Compound	System	Method	Remark	ν_min of the three C modes (host fixed) [cm-1]	C local vibrational mode (LVM) frequency (middle of three, fixed host) [cm-1]	Highest of the three local vibrational mode (LVM) frequencies of C in the frozen host [cm-1]
one carbon atom introduced into the amorphous Ta50C25N25 structure	in one cell, at the most stable site, with nearby atoms Ta 2.07, Ta 2.28, Ta 2.31, Ta 2.35, Ta 2.44 Å away	r2SCAN	a most stable site has a host atom moved to another place, and a lower one may have been missed; a learned potential made the glass	402	485	635